First-principles data

Q: What does r²SCAN+rVV10 give for orthorhombic CClF3 (chlorotrifluoromethane) [Cmc21]?
A: The DOS effective mass md* of the conduction band is 2.5 m_0, the effective density of states at the conduction band edge at 300 K is 9.9e+19 cm⁻³, the energy difference between the first and second conduction bands is 0.24 eV, the hole effective mass is 14 m_0, the effective hole mass for density of states calculations is 21 m_0 and the NV (300 K) is 2.4e+21 cm⁻³.

Q: What does r²SCAN+rVV10 give for Tl3Mn2HfSe6 [C2/m]?
A: The resistivity–mean free path product along the worst axis is 75.5 ×10⁻¹⁶ Ω m² and the current spin polarisation P is 53 %.

Q: What does r²SCAN+rVV10 give for monoclinic CeSb3S6 [P21/m]?
A: The magnitude of ms(Ce) with SOC is 0.96 μB and the net spin moment with SOC is 0.98 μB per formula unit.

Task: estimate the r²SCAN+rVV10 shifted to the HSE06 gap result for Tl2U2S5 [Cmce].
Answer: real part of the refractive index for E ∥ a at 589 nm 3.01, refractive index at 589 nm for light polarized along b 3.38 and refractive index along the c axis at 589 nm 3.39

Task: estimate the r²SCAN result for AgPt2Se4 [Fd-3m].
Answer: optical reflectivity R at 450 nm 43 %, optical reflectivity R at 550 nm 39 %, optical reflectivity R at 633 nm 41 % and optical reflectivity R at 650 nm 42 %

Task: estimate the r²SCAN result for orthorhombic Sc3P2S [Immm].
Answer: mean Sc Bader volume 10.5 Å³, mean P Bader volume 26.9 Å³ and mean S Bader volume 25.1 Å³

Q: What does r²SCAN give for orthorhombic Ca3Ni3Ga [Cmcm]?
A: The mean Ca Bader volume is 14.9 Å³, the mean Ni Bader volume is 23.6 Å³ and the mean Ga Bader volume is 23.2 Å³.

Task: estimate the r²SCAN shifted to the HSE06 gap + SOC result for AcTeF [P-6m2].
Answer: n(0) 2.45, high-frequency relative permittivity 6.02, index of refraction at 589 nm 2.62, long-wavelength birefringence 0.163, Δn at 589 nm 0.195 and direct absorption onset at α = 1 μm⁻¹ 1.70 eV

Q: What does r²SCAN+rVV10 give for monoclinic CsPuSnTe3 [P21/m]?
A: The mean Bader effective charge QB of Cs is 0.78 e, the mean Bader effective charge QB of Pu is 1.60 e, the mean Bader effective charge QB of Sn is 0.50 e and the mean Bader effective charge QB of Te is -0.96 e.

Task: estimate the r²SCAN result for hexagonal ZnTi3N2 [P63/mmc].
Answer: resistivity–mean free path product along the worst axis 23.4 ×10⁻¹⁶ Ω m²

Q: What does r²SCAN give for tetragonal LaAu2InGa [P4/nmm]?
A: The absorption cross section per particle volume (C_abs/V) for a small sphere immersed in water, 400 to 700 nm is 21 μm²/μm³ and the absorption cross section per particle volume (C_abs/V) for a small sphere immersed in water, 700 to 1350 nm is 5.8 μm²/μm³.

Task: estimate the r²SCAN result for Na3Sc2AlSe6 [C2/m].
Answer: a-axis electron effective mass 0.45 m_0, conduction-band effective mass along b 0.46 m_0 and effective mass of electrons along the ab-plane normal 7.1 m_0